Simulation summary

Within DFT-PBEsol, CrO4W [P-42_1m] is found to have a lattice constant a of 4.688 Å, a lattice constant c of 5.537 Å, a density of 8.184 g/cm³, a mean distance to the nearest neighbour of 1.916 Å, a shortest distance from O to its first shell of neighbours of 1.880 Å and a longest distance from O to its first shell of neighbours of 2.037 Å.
Within DFT-PBE, WMn3Co4P4 [Pm] is found to have a lattice constant a of 5.887 Å, a lattice constant b of 3.505 Å, a lattice constant c of 6.728 Å, a density of 8.471 g/cm³, a mean distance to the nearest neighbour of 2.276 Å and a β of the conventional cell of 90.15 °.
Within DFT-PBEsol, NbO6Sr2Zr [P4/mmm] (under 12 GPa pressure) is found to have a lattice constant a of 3.993 Å, a lattice constant c of 8.002 Å, a density of 5.927 g/cm³, a mean distance to the nearest neighbour of 2.151 Å, a shortest distance from Zr to its first shell of neighbours of 1.996 Å and a longest distance from Zr to its first shell of neighbours of 2.039 Å.
Within PBE+U, BaF7FeNi [C2] is found to have a lattice constant a of 10.94 Å, a lattice constant b of 10.02 Å, a lattice constant c of 5.616 Å and a β of the conventional cell of 117.6 °.
GaInN2 [Pmc2_1] was studied in DFT-PBE, where its lattice constant a equals 3.376 Å, its lattice constant b equals 5.904 Å, its lattice constant c equals 5.506 Å, its density equals 6.432 g/cm³, its mean distance to the nearest neighbour equals 2.021 Å and its shortest distance from In to its first shell of neighbours equals 2.150 Å.
AlGaN2 [P3m1] (+3.6% (0001) biaxial strain) was studied in DFT-PBE, where its lattice constant a equals 3.280 Å, its lattice constant c equals 15.31 Å, its density equals 4.355 g/cm³, its mean distance to the nearest neighbour equals 1.942 Å, its shortest distance from Ga to its first shell of neighbours equals 1.972 Å and its longest distance from Ga to its first shell of neighbours equals 2.002 Å.
Co2Fe2NiPt [Amm2] (+1.2% (010) biaxial strain) was studied in DFT-PBEsol, where its lattice constant a equals 3.555 Å, its lattice constant b equals 3.592 Å, its lattice constant c equals 10.97 Å, its density equals 11.46 g/cm³, its mean distance to the nearest neighbour equals 2.520 Å and its shortest distance from Fe to its first shell of neighbours equals 2.510 Å.
Y2GeSiO7 [Cm] (-1.5% uniaxial strain along [001]) was studied in DFT-PBE, where its lattice constant a equals 7.006 Å, its lattice constant b equals 9.210 Å, its lattice constant c equals 4.820 Å, its density equals 4.265 g/cm³, its mean distance to the nearest neighbour equals 1.794 Å and its shortest distance from Si to its first shell of neighbours equals 1.644 Å.
Within DFT-PBE, GeSn [P6_3mc] (+1.2% (11-20) biaxial strain) is found to have a lattice constant a of 4.421 Å, a lattice constant c of 7.278 Å, a density of 5.208 g/cm³, a mean distance to the nearest neighbour of 2.697 Å, a shortest distance from Ge to its first shell of neighbours of 2.697 Å and a longest distance from Ge to its first shell of neighbours of 2.723 Å.
CuF4K2 [P2_1/c] was studied in DFT (r2SCAN) (remark: doubtful), where its lattice constant a equals 3.585 Å and its β of the conventional cell equals 91.21 °.
NiAs-type MnSb [P63/mmc] (+1% biaxial strain in the (0001) plane) was studied in DFT-PBE, where its lattice constant a equals 4.134 Å, its lattice constant c equals 5.569 Å, its density equals 7.121 g/cm³, its mean distance to the nearest neighbour equals 2.763 Å, its shortest distance from Mn to its first shell of neighbours equals 2.763 Å and its longest distance from Mn to its first shell of neighbours equals 2.784 Å. Measurements on unstrained MnSb (NiAs type, P63/mmc) find a = 4.15, c = 5.78 Å (298 K). Measurements on unstrained MnSb (hexagonal, P63/mmc) find a density of 6.9 g/cm³ (298 K).
MnSeTeZn [P3m1] was studied in DFT-PBE (remark: not the ground state), where its lattice constant a equals 3.959 Å, its lattice constant c equals 6.451 Å, its density equals 6.200 g/cm³ and its mean distance to the nearest neighbour equals 2.758 Å.
Within DFT-PBEsol, N2OTi2 [Cmc2_1] (ε_[100] = +1%, uniaxial) is found to have a lattice constant a of 10.12 Å, a lattice constant b of 5.950 Å, a lattice constant c of 5.407 Å, a density of 2.850 g/cm³, a mean distance to the nearest neighbour of 1.846 Å and a shortest distance from Ti to its first shell of neighbours of 1.816 Å.
C6Ta5Zr [C2/m] was studied in DFT (r2SCAN), where its lattice constant a equals 10.06 Å, its lattice constant b equals 4.504 Å, its lattice constant c equals 6.368 Å, its density equals 12.95 g/cm³, its mean distance to the nearest neighbour equals 2.232 Å and its β of the conventional cell equals 108.4 °.
Co2Ho3Si3 [Cmcm] was studied in DFT-PBE, where its lattice constant a equals 4.080 Å, its lattice constant b equals 10.38 Å and its lattice constant c equals 13.53 Å.
Within PBE+D3(BJ), Se10Sn3Zr2 [C2/m] (+1% (100) biaxial strain) is found to have a lattice constant a of 13.70 Å, a lattice constant b of 3.828 Å, a lattice constant c of 14.66 Å, a density of 5.771 g/cm³, a mean distance to the nearest neighbour of 2.712 Å and a shortest distance from Se to its first shell of neighbours of 2.688 Å.
NdO4V [I4_1/amd] was studied in PBE+U, where its lattice constant a equals 7.436 Å and its lattice constant c equals 6.501 Å. Experiment gives NdO4V (I41/amd) a = 7.331, c = 6.436 Å (zircon, powder XRD Rietveld).
AlBN2 [P-6m2] was studied in PBE+D3(BJ), where its lattice constant a equals 2.868 Å, its density equals 2.246 g/cm³, its mean distance to the nearest neighbour equals 1.656 Å, its shortest distance from N to its first shell of neighbours equals 1.656 Å and its longest distance from N to its first shell of neighbours equals 1.656 Å.
Within DFT-PBEsol, CoGeNi3Si3 [Pm] (-1% (001) biaxial strain) is found to have a lattice constant a of 5.145 Å, a lattice constant b of 3.226 Å, a lattice constant c of 5.745 Å, a density of 6.825 g/cm³, a mean distance to the nearest neighbour of 2.267 Å and a shortest distance from Ge to its first shell of neighbours of 2.303 Å.
Within DFT-PBEsol, HfO4Zr [Pc] is found to have a lattice constant a of 5.047 Å, a lattice constant b of 5.027 Å, a lattice constant c of 5.231 Å, a density of 8.352 g/cm³, a mean distance to the nearest neighbour of 2.060 Å and a β of the conventional cell of 90.19 °.
MoRe2Te8W [Pm] was studied in PBE+D3(BJ), where its lattice constant a equals 6.297 Å, its lattice constant b equals 3.418 Å, its lattice constant c equals 13.68 Å, its density equals 9.474 g/cm³, its mean distance to the nearest neighbour equals 2.698 Å and its β of the conventional cell equals 95.20 °.
Al4In2NP5 [Cm] (ε_[100] = -0.75%, uniaxial) was studied in DFT (r2SCAN), where its lattice constant a equals 19.94 Å, its lattice constant b equals 3.837 Å, its lattice constant c equals 6.655 Å, its density equals 3.487 g/cm³, its mean distance to the nearest neighbour equals 2.251 Å and its shortest distance from In to its first shell of neighbours equals 2.227 Å.
Within rev-vdW-DF2, Ga2Ge2O5 [P-3m1] is found to have a lattice constant a of 3.104 Å, a lattice constant c of 12.83 Å, a density of 5.659 g/cm³ and a mean distance to the nearest neighbour of 2.133 Å.
Within DFT-PBE, Al2Ga3In3N8 [Cm] is found to have a lattice constant a of 22.51 Å, a lattice constant b of 3.319 Å, a lattice constant c of 5.766 Å, a density of 5.738 g/cm³, a mean distance to the nearest neighbour of 1.978 Å and a β of the conventional cell of 104.8 °.